Calculated properties

DFT-PBE predicts that CoCuSn2 (P-6m2) (-2% uniaxial strain along [11-20]) has a lattice constant a of 4.076 Å, a lattice constant c of 10.22 Å, a density of 8.255 g/cm³, a mean distance to the nearest neighbour of 2.574 Å, a shortest distance from Co to its first shell of neighbours of 2.472 Å and a longest distance from Co to its first shell of neighbours of 2.652 Å.
DFT-r2SCAN predicts that monoclinic GeSi2 (No. 12) has a lattice constant a of 16.99 Å, a lattice constant b of 3.899 Å, a lattice constant c of 7.799 Å, a density of 3.402 g/cm³, a mean distance to the nearest neighbour of 2.374 Å and a β of the conventional cell of 103.3 °.
DFT-r2SCAN gives monoclinic InAlAsSb (No. 6) (+1.5% uniaxial strain along [100]) a lattice constant a of 7.622 Å, a lattice constant b of 4.308 Å, a lattice constant c of 7.529 Å, a density of 4.844 g/cm³, a mean distance to the nearest neighbour of 2.586 Å and a shortest distance from As to its first shell of neighbours of 2.477 Å.
DFT-PBE predicts that tetragonal PbTi2SnO6 (No. 123) has a lattice constant a of 3.958 Å, a lattice constant c of 7.915 Å, a density of 6.932 g/cm³ and a mean distance to the nearest neighbour of 2.139 Å.
DFT-PBEsol gives rhombohedral MgZn4S3Se2 (No. 160) (-2.4% biaxial strain in the (0001) plane) a lattice constant a of 3.810 Å, a lattice constant c of 48.86 Å, a density of 4.378 g/cm³, a mean distance to the nearest neighbour of 2.338 Å, a shortest distance from Zn to its first shell of neighbours of 2.309 Å and a longest distance from Zn to its first shell of neighbours of 2.432 Å.
DFT (LDA) predicts that PbTiO3 (Pm-3m) has a lattice constant a of 3.882 Å, a density of 8.601 g/cm³ and a mean distance to the nearest neighbour of 2.102 Å. As measured, it has a = 3.961 Å (cubic perovskite). As measured, PbTiO3 (P4mm) has a density of 7.9 g/cm³ (single crystal).
DFT-PBE gives trigonal Cs2BaZrS4 (No. 164) a lattice constant a of 4.124 Å, a lattice constant c of 17.06 Å, a density of 4.114 g/cm³, a mean distance to the nearest neighbour of 2.999 Å, a shortest distance from Zr to its first shell of neighbours of 2.705 Å and a longest distance from Zr to its first shell of neighbours of 2.705 Å.
PBE+U predicts that monoclinic MnCoGeO4 (No. 12) has a lattice constant a of 10.54 Å, a lattice constant b of 12.21 Å, a lattice constant c of 5.960 Å and a β of the conventional cell of 124.4 °.
DFT-PBE gives tetragonal AgBS2 (No. 122) a lattice constant a of 5.489 Å, a lattice constant c of 8.693 Å, a density of 4.635 g/cm³ and a mean distance to the nearest neighbour of 2.109 Å.
DFT-PBEsol predicts that ScAl3O6 (R3) (-1% biaxial strain in the (0001) plane) has a lattice constant a of 4.872 Å, a lattice constant c of 13.31 Å, a density of 4.040 g/cm³, a mean distance to the nearest neighbour of 1.877 Å, a shortest distance from O to its first shell of neighbours of 1.851 Å and a longest distance from O to its first shell of neighbours of 2.192 Å.
DFT-PBEsol predicts that anatase TiO2 (I41/amd) (-1% biaxial strain in the (001) plane) has a lattice constant a of 3.741 Å, a lattice constant c of 9.716 Å, a density of 3.901 g/cm³, a mean distance to the nearest neighbour of 1.920 Å, a shortest distance from Ti to its first shell of neighbours of 1.920 Å and a longest distance from Ti to its first shell of neighbours of 1.998 Å. As measured, unstrained TiO2 (anatase, I41/amd) has a = 3.784, c = 9.514 Å and a density of 3.9 g/cm³.
DFT-PBEsol predicts that trigonal Mg2ZnO3 (No. 164) (-1% uniaxial strain along [0001]) has a lattice constant a of 3.003 Å, a lattice constant c of 7.235 Å, a density of 4.760 g/cm³, a mean distance to the nearest neighbour of 2.103 Å, a shortest distance from O to its first shell of neighbours of 2.093 Å and a longest distance from O to its first shell of neighbours of 2.133 Å.
DFT-PBE gives tetragonal PbBi (No. 123) (-2% biaxial strain in the (110) plane) (remark: doubtful: the k-mesh, or the interpolation on it, may be too coarse) a lattice constant a of 3.564 Å, a lattice constant c of 5.069 Å, a mean distance to the nearest neighbour of 3.525 Å, a shortest distance from Pb to its first shell of neighbours of 3.525 Å, a longest distance from Pb to its first shell of neighbours of 3.623 Å and a strain normal to the (110) plane of 3.577 %.
DFT-PBE predicts that monoclinic InGaSnO5 (No. 10) (-1.5% biaxial strain in the (001) plane) has a lattice constant a of 10.90 Å, a lattice constant b of 3.210 Å, a lattice constant c of 12.19 Å, a density of 6.038 g/cm³, a mean distance to the nearest neighbour of 1.966 Å and a shortest distance from Sn to its first shell of neighbours of 2.011 Å.
DFT-PBE predicts that orthorhombic HfNb2Fe2Al6 (No. 59) has a lattice constant a of 5.223 Å, a lattice constant b of 8.539 Å and a lattice constant c of 7.704 Å.
DFT-r2SCAN predicts that orthorhombic LuAP (LuAlO3) (No. 74) has a lattice constant a of 5.167 Å, a lattice constant b of 7.409 Å, a lattice constant c of 5.190 Å, a density of 8.355 g/cm³ and a mean distance to the nearest neighbour of 1.946 Å. Experiment gives LuAlO3 (Pnma) a density of 8.4 g/cm³ (298 K, Ce-activated).
DFT-PBE gives monoclinic La2Ni15In11 (No. 8) a lattice constant a of 12.27 Å, a lattice constant b of 12.49 Å, a lattice constant c of 7.990 Å and a β of the conventional cell of 130.3 °.
DFT-PBE predicts that zircon-type thulium vanadate (-2% uniaxial strain along [110]) has a lattice constant a of 7.135 Å, a lattice constant c of 6.299 Å, a density of 5.884 g/cm³, a mean distance to the nearest neighbour of 1.817 Å, a shortest distance from O to its first shell of neighbours of 1.722 Å and a longest distance from O to its first shell of neighbours of 1.722 Å. When unstrained TmVO4 (tetragonal, I41/amd) is measured, a = 7.014, c = 6.223 Å.
PBE+U gives Na2FeGeO4 (Pmn21) a lattice constant a of 6.608 Å, a lattice constant b of 6.193 Å and a lattice constant c of 5.530 Å.
DFT-PBEsol predicts that trigonal Sn3Ge5Si4 (No. 156) has a lattice constant a of 4.083 Å, a lattice constant c of 20.36 Å, a density of 4.698 g/cm³ and a mean distance to the nearest neighbour of 2.468 Å.
DFT-PBE gives tetragonal Sr2CaHf2O7 (No. 107) a lattice constant a of 4.121 Å, a lattice constant c of 20.68 Å, a density of 6.469 g/cm³, a mean distance to the nearest neighbour of 2.172 Å, a shortest distance from Sr to its first shell of neighbours of 2.334 Å and a longest distance from Sr to its first shell of neighbours of 2.927 Å.
PBE+U gives CaTb2FeO5 (I4/mcm) a lattice constant a of 6.488 Å and a lattice constant c of 11.42 Å.
DFT-PBE predicts that tetragonal CuCdS2 (No. 115) (at 6 GPa) has a lattice constant a of 3.887 Å, a lattice constant c of 5.291 Å, a density of 4.987 g/cm³, a mean distance to the nearest neighbour of 2.300 Å, a shortest distance from Cu to its first shell of neighbours of 2.243 Å and a longest distance from Cu to its first shell of neighbours of 2.243 Å.
DFT-r2SCAN gives tetragonal SrSnGe2 (No. 123) (at 0.5 GPa) a lattice constant a of 4.729 Å, a lattice constant c of 4.293 Å, a density of 6.082 g/cm³, a mean distance to the nearest neighbour of 3.193 Å and a mean distance from the Ge site to its 12 nearest neighbours of 3.243 Å.